Crystal & System & Theory & Remark & Energy relative to 0.937 rock-salt MgO + 0.063 rock-salt BaO [meV per formula unit] \\
\hline
NaCl-type MgO with 1 Ba substituted for Mg per 16 formula units & zero applied stress & HSE06 on r²SCAN+rVV10 geometries & not checked against measurements & 298.8 \\